InGa2AlSb4 [R3m] | GGA-PBE | density 5.033 g cm⁻³ | average nearest-neighbour interatomic distance 2.713 Å | cell parameter a 4.476 Å | unit-cell parameter c 43.83 Å | average nearest-neighbor distance at the 4-coordinate Sb site 2.741 Å